Simulation summary

MgSiO$_{3}$ in non-crystalline form, reaction Si-O + NH3 → Si-NH2 + H-O of one molecule with one Si-O bond, at a representative 1.62 Å Si–O bond, attacked Si coordinated by 4 O, leaving O by 1 Si and 3 Mg at 80°, 128° and 139° to the bond; r²SCAN on r²SCAN+rVV10 geometries (remark: barely checked against measurements; a learned potential made the glass; other bonds change too; probably about 0.2 eV too low, to judge by coupled cluster on molecules; the search is unsure in glasses with a metal; the highest of 3 saddles; includes the molecule's move from another atom, where it may react more easily); E$_{a}$ (from the molecule's lowest state next to the bond) 1.65 eV
decomposition of surface-bound CH$_{2}$C(C)CH to surface-bound CH$_{2}$CC and CH on silicon-terminated tetragonal MoSi$_{2}$(112); harmonic transition-state theory on rev-vdW-DF2 (remark: this method missed its lab check on barriers; the surface itself rearranges); base-10 logarithm of the forward reaction rate constant in s⁻¹ at 200 °C -8.0; base-10 logarithm of the forward reaction rate constant in s⁻¹ at 300 °C -4.2; base-10 logarithm of the forward reaction rate constant in s⁻¹ at 400 °C -1.5; log10 of the reverse rate constant in s⁻¹ at 300 °C, per site at unit coverages -0.6
the aqueous equilibrium [PbCl3]⁻ + Cl⁻ + H2O ⇌ [PbCl4(H2O)]²⁻; LC-ωPBE-D3(BJ)/SMD//B3LYP-D4 with no outer waters (remark: the same calculation in ωB97M-V/SMD missed its lab check; the method's mean absolute error on like measurements is 8.8 log units); base-10 logarithm of the binding constant K at 25 °C -5.7
cubic diamond (C), Na at a substitutional site, ground-state configuration in each charge state; DD-r²SCAN (remark: the spin is unsure); relaxation volume in charge state -1 with the Fermi level at the valence band maximum 10.5 Å^3; trace of the relaxation volume tensor for q = -1, E$_{F}$ at the CBM 9.7 Å^3; minimum dE_f/dε over defect orientations for biaxial tensile strain in the (001) plane, q = -1, E$_{F}$ at the VBM -584 meV/%; maximum dE_f/dε over defect orientations for biaxial tensile strain in the (001) plane, q = -1, E$_{F}$ at the VBM -533 meV/%; rate of change of the formation energy with uniaxial-stress tensile strain along [110], q = -1, Fermi energy at the valence band edge, lowest value over orientations -300 meV/%; max. dE_f/dε over orientations (uniaxial stress ∥ [110], tensile ε > 0, q = -1, E$_{F}$ = E$_{VBM}$) -264 meV/%
pair of bare Ru(0001) and, as its reference, amorphous HfO$_{2}$ with 6.7 OH/nm², initial uptake of tetrakis(tert-butoxo)hafnium after the inhibitor trimethoxy(propyl)silane (100 Pa; a full layer wherever it stays), under 10 Pa of precursor; transition-state theory on optB88-vdW//r²SCAN+rVV10 (no better than guessing on published processes) (remark: r2SCAN+rVV10 missed its lab check on sticking probabilities; first steps on ideal surfaces, not a film's selectivity; one patch of a glass that a learned potential made; this approach missed its lab check on selectivity; uptake on Ru(0001) may be too high); lg of the substrate-to-substrate uptake rate ratio, Ru(0001) divided by HfO$_{2}$, T = 150 °C 25.4
InGaZnO$_{4}$ (amorphous, quench rate = 270 K/ps), O atom (bonded to 2 Ga and 2 Zn; 3.95 Å from the defect) at interstitial H (charge -1; as a hydroxyl; nearest metals Ga at 2.2 Å, Ga at 2.3 Å, Ga at 2.6 Å, Zn at 2.7 Å and Ga at 2.8 Å); r²SCAN (remark: such values missed their lab check; a learned potential made the glass; metals trap two of the electrons, and in HSE06 such forms are almost never as stable as charge +1; includes a lasting rearrangement of the glass); C_Q (e²qQ/h) of ¹⁷O 2.62 MHz; asymmetry parameter η of the electric field gradient tensor 0.16
cubic GaAs, Br at the As position, 1E20 defects/cc, defect charge +2, free-carrier scattering off; PBEsol (partly with r²SCAN force constants) + T-matrix and Boltzmann transport (remark: the same calculation in r2SCAN missed its lab check on dopants that give free carriers; the defect's scattering is probably a little low); relative decrease in lattice thermal conductivity κ$_{L}$ at 300 K 39 %; additional thermal resistivity at 300 K 18 m K/kW
SiMe2Cl2 adsorbed on bare anatase TiO2(101), coverage 0.86 per nm², reacted: split into SiC2H6Cl (on O and Ti) and Cl (on Ti), 1 Si-Cl bond opened; ωB97M-V//r²SCAN+rVV10 (remark: not checked against measurements; other products may be lower); energy change on reactive adsorption of the gas-phase molecule (negative if exothermic) -1.57 eV
Hf$_{0.5}$Zr$_{0.5}$O$_{2}$ in the monoclinic P21/c phase with cation-site fractions of 12.5% Gd and 6.25% Ti and a compensating O-site vacancy fraction of 3.12%, zero stress, one Hf$_{13}$Zr$_{13}$Gd$_{4}$Ti$_{2}$O$_{62}$ special quasirandom structure (SQS); LDA (remark: not checked against measurements; the polar phase is strongly distorted); energy relative to the polar orthorhombic Pca2_1 phase -9.8 meV per formula unit
gas-phase reaction GeCl3(NHtBu) → GeCl3(NH2) + Me2C=CH2; r²SCAN-D4//PBE0-D3(BJ) (remark: not checked against measurements); reaction enthalpy at 298 K 67.0 kJ/mol
non-crystalline In-Ga oxide of metal composition In:Ga = 1:5, O atom (bonded to 1 In and 2 Ga; 3.17 Å from the defect) at an O vacancy (charge 0; the missing O was bonded to 3 Ga; nearest metals Ga at 1.5 Å, Ga at 1.8 Å, Ga at 2.1 Å, Ga at 3.2 Å and Ga at 3.5 Å); LAK on r²SCAN geometries (remark: such values missed their lab check; a learned potential made the glass); C_Q (e²qQ/h) of ¹⁷O 4.65 MHz
rock-salt MgO with 6 Be for Mg in 16 formula units, one quasi-random cell, stress-free, space group P1, pseudocubic axes a ≤ b ≤ c, single domain at 0 K and fixed strain; LDA (remark: not checked against measurements; the rock-salt cell is probably only metastable; the rock-salt cell is far from its ideal form; r2SCAN+rVV10 misses the rise in permittivity seen in real (Be,Mg)O films); secant permittivity along c between ±1 MV/cm 10.2; induced polarization along c at 1 MV/cm 0.81 μC/cm²; charged energy density for a c-axis field of 1 MV/cm 0.41 J/cm³
HF-promoted aqueous-phase hydrolysis of the Si-O linkage in the Si(OH)$_{2}$F-OSi(OH)$_{3}$ cluster representing SiO$_{2}$, 3 added explicit waters, c(etchant) = 1 mol/L, along the associative path; LC-ωPBE-D3(BJ)/SMD//B3LYP-D4 (remark: this method missed its lab check; in ωB97M-V/SMD it lies below a neighboring minimum, so is no barrier from that side); Gibbs energy of activation Δ‡G for TS1 measured from the isolated reactants (formation of the Si-O bond, 25 °C) 48.6 kJ/mol
hexagonal tantalum silicide (TaSi$_{2}$) (P6$_{2}$22, no. 180), vacancy-mediated Pt diffusion, substituting for Si, as a complex with a vacant Si site; r²SCAN (remark: not checked against measurements); vacancy–solute binding energy, positive for attraction 0.14 eV
the gas-phase ion-pair formation e⁻ + nBuOH → CH3CH2CH2CH2O⁺ (rearranged) + H⁻ + e⁻, parent molecule: 1-butanol; PBE0-D3(BJ)//ωB97X-D3(BJ) (remark: not checked against measurements); thermodynamic threshold energy at 0 K 9.72 eV
a-InGaZnO (In:Ga:Zn = 1:2:1), Ga atom (bonded to 4 O; 3.91 Å from the defect) at interstitial H (charge -1; as a hydroxyl; nearest metals Ga at 2.4 Å, In at 2.5 Å, Ga at 3.0 Å, In at 3.3 Å and Ga at 3.3 Å); HSE06 on r²SCAN geometries (remark: such values missed their lab check; a learned potential made the glass; metals trap two of the electrons, and in HSE06 such forms are almost never as stable as charge +1; includes a lasting rearrangement of the glass; the sign means little, as η is near 1); gallium-71 quadrupolar coupling C_Q 15.1 MHz
h-BN (P6$_{3}$/mmc, no. 194), vacancy-vacancy pair (V$_{\mathrm{B}}$–V$_{\mathrm{N}}$), at the measured lattice, charge -1, spin 1/2, about C2v symmetry, nucleus: B with 3 N at 1.44 to 1.47 Å, 2.87 Å from the atom with the most spin, mean of 2 alike; DD-PBE0 on HSE06 geometries; isotropic component of the boron-11 hyperfine interaction -1.42 MHz; axial part b of the boron-11 hyperfine tensor (where A∥ = a + 2b) 0.71 MHz; ¹¹B nuclear quadrupole coupling eQV_zz/h 3.65 MHz; Voronoi atomic spin population ρ -0.002 electrons
reaction vtms* → Si(CH3)2(CHCH2)* + CH3* on Al-terminated θ-CuAl2(001), vtms: vinyltrimethylsilane, SiC5H12; optB88-vdW//rev-vdW-DF2 (remark: not checked against measurements); ΔE$_{rxn}$ (species adsorbed separately) 0.10 eV
SiH$_{3}$(NiPr$_{2}$)/hydroxylated m-ZrO$_{2}$(-111), bridging OH density 4.5 nm⁻², coverage 0.75 × 10¹⁴ cm⁻², molecular state; r²SCAN+rVV10 (remark: a bond of the surface opens); distortion energy of the surface on adsorption 1.95 eV; adsorbate deformation energy 3.65 eV; adsorbate-surface interaction energy E$_{int}$ at the adsorbed geometry -6.82 eV; nonlocal vdW term of the adsorption energy -0.64 eV
Pd3Si (Pnma); rev-vdW-DF2; maximum phonon frequency without LO-TO splitting 381 cm^-1; phonon zero-point energy 0.033 eV per atom; vibrational contribution to the molar entropy at 298 K, per mole of formula units 133.8 J/(mol K)
Li+Ti co-substituted AlN in the zinc blende structure (cation site fractions: Li 4.17%, Ti 8.33%), zero stress, one Al$_{42}$Ti$_{4}$Li$_{2}$N$_{48}$ special quasirandom structure (SQS); HSE06 on r²SCAN+rVV10 geometries (remark: not checked against measurements); energy referenced to the wurtzite polymorph 87.9 meV per formula unit
4H-SiC (P6$_{3}$mc, no. 186), Cu in an interstitial position, 4H phase, 1 × 10^20 cm^-3 of defects with charge +1, ignoring phonon scattering by free carriers; r²SCAN + T-matrix and Boltzmann transport (remark: this method missed its lab check on dopants that give free carriers; the defect's scattering is probably a little low); avg. phonon-defect scattering rate (ΔIFC only, f = 2 THz) 0.082 ns⁻¹; avg. phonon-defect scattering rate (ΔIFC only, f = 3 THz) 0.46 ns⁻¹; avg. phonon-defect scattering rate (ΔIFC only, f = 4 THz) 1.7 ns⁻¹; avg. phonon-defect scattering rate (ΔIFC only, f = 6 THz) 12 ns⁻¹; avg. phonon-defect scattering rate (ΔIFC only, f = 8 THz) 57 ns⁻¹; avg. phonon-defect scattering rate (ΔIFC only, f = 12 THz) 100 ns⁻¹
reaction CH3C(CH2)CH2* → tmm* + H* on Al-terminated RuAl(100), tmm: trimethylenemethane; harmonic transition-state theory on r²SCAN+rVV10//rev-vdW-DF2 (remark: the same calculation in rev-vdW-DF2 missed its lab check on barriers); base-10 logarithm of the forward reaction rate constant in s⁻¹ at 200 °C 3.7; base-10 logarithm of the forward reaction rate constant in s⁻¹ at 300 °C 5.2; base-10 logarithm of the forward reaction rate constant in s⁻¹ at 400 °C 6.3; log10 of the reverse rate constant in s⁻¹ at 300 °C, per site at unit coverages 6.2
dissociative attachment process e + RuO(OH)$_{2}$ → O⁻ + Ru(OH)$_{2}$ in the gas phase; PBE0-D3(BJ)//ωB97X-D3(BJ) (remark: not checked against measurements; a ground state's spin is unsure); thermodynamic threshold energy at 0 K 3.22 eV
transition state of the gas-phase reaction MoOF4 + Si(CH3)(OSiH3)3 → Mo(OSi(OSiH3)3)(CH3)F4, singlet path; second reactant: a molecular model of a methyl; surface modeled: a low-k organosilicate; ωB97X-D3(BJ); imaginary frequency ν‡ (absolute value) 260 cm^-1; Mo–Si distance for the extra bond between the two reactants 2.90 Å; Mayer bond index of the additional Mo–Si bond joining the two reactants 0.18; Hirshfeld charge of the first reactant fragment -0.04 e
gaseous Ru(CNMe)⁺, cation of: (methyl isocyanide)ruthenium; ωB97M-V//ωB97X-D3(BJ); lowest-energy spin multiplicity 4
CH$_{2}$N* dissociation to CH$_{2}$* + N* on the CoSi(100) surface exposing both Co and Si; harmonic transition-state theory on r²SCAN+rVV10//rev-vdW-DF2 (remark: the same calculation in rev-vdW-DF2 missed its lab check on barriers; the energy of spin polarization is rev-vdW-DF2's; the slab's lower magnetic state isn't used); log10 of the reverse rate constant in s⁻¹ at 300 °C, per site at unit coverages 3.6
gaseous Cu(acac)(NH3), name: (acetylacetonato)(ammine)copper; ωB97M-V//ωB97X-D3(BJ); cation energy change on optimisation from the neutral molecule's geometry -0.50 eV
tetragonal Al$_{3}$Zr intermetallic (I4/mmm, no. 139), Ru at the Al position, D0_23-ordered, aluminum site at Wyckoff 4c; r²SCAN; point-defect relaxation volume from a 200-site supercell calculation 0.1 Å^3; minimum interatomic distance between the defect atom and Al 2.71 Å; Q$_{Bader}$(Ru), defect atom -2.54 e
reaction CH* → C* + H* on Al/Sc-terminated Al3Sc(111) precovered with 13.8 Al per nm², supercell area of 1.16 nm²; rev-vdW-DF2; d$_{TS}$(C-H), breaking bond 1.70 Å; absolute value of the transition-state imaginary frequency, frozen slab 1137 cm^-1; net adsorbate charge at the transition state from Bader analysis -2.83 e; zero-point energy correction to the forward activation energy -0.17 eV
rutile TiO2 with 2 Al for Ti and 1 O vacancy in 8 formula units, lowest arrangement found, (101) film clamped to the lattice of SnO2, space group P1; r²SCAN+rVV10 (remark: not checked against measurements); E(strained) − E(stress-free) 152.3 meV per formula unit; ⟨σ$_{∥}$⟩ (tension positive) 12.9 GPa; in-plane strain ε$_{a}$ imposed through the basal lattice constant (tensile > 0) 4.71 %; in-plane misfit strain from the c lattice constant (tensile positive) 8.37 %
gas-phase ion-pair formation e⁻ + SiMe(CF3) → SiMe⁺ + CF3⁻ + e⁻; r²SCAN-D4//ωB97X-D3(BJ) (remark: not checked against measurements); thermodynamic threshold energy at 0 K 8.55 eV